PET-OMat-S (machine-learned potential) run on Zr4S2Se3Te3 (space group #156) (remark: doubtful: it includes the strain energy of another functional's geometry) finished: E_f = -1.09 eV/atom
PET-MAD-S 1.6 (machine-learned potential) run on MgInTe2I (space group P2/m) finished: E_f = -0.61 eV/atom